DFT results

According to r²SCAN + SOC, KTeOF<sub>3</sub> (space group P2<sub>1</sub>, monoclinic) has a VB spin splitting of 0.00 meV and a conduction-band spin splitting of 33 meV. At the HSE06 level, KCuPdS<sub>5</sub> (space group P2<sub>1</sub>/m, monoclinic) shows a calculated band-gap energy of 1.98 eV. At the r²SCAN level, PrMgSi<sub>2</sub> (space group I4<sub>1</sub>/amd, tetragonal) shows a volume-specific absorption cross-section σ<sub>abs</sub>/V of a small sphere in H₂O (400–700 nm) of 12 μm²/μm³ and a volume-specific absorption cross-section σ<sub>abs</sub>/V of a small sphere in H₂O (700–1350 nm) of 5.3 μm²/μm³. At the r²SCAN level, Fe4CoGa (space group P4/mmm) shows an average Fe Bader charge of 0.07 e, an average Co Bader charge of -0.22 e and an average Ga Bader charge of -0.05 e. According to r²SCAN, K<sub>3</sub>YSc<sub>2</sub>Se<sub>6</sub> (space group C2/m, monoclinic) has a r2SCAN band gap without spin-orbit coupling of 1.90 eV. At the r²SCAN+rVV10 level, RbGaBr<sub>4</sub> (space group Pnma, orthorhombic) shows an average Rb Bader charge of 0.88 e, an average Ga Bader charge of 1.42 e and an average Br Bader charge of -0.57 e. At the r²SCAN+rVV10 level, Li<sub>2</sub>In<sub>2</sub>TeSe<sub>3</sub> (space group C2, monoclinic) shows a calculated band-gap energy of 1.95 eV. According to HSE06, BaSr<sub>2</sub>IrO<sub>5</sub> (space group Immm, orthorhombic) has a calculated minimum direct band gap of 1.35 eV.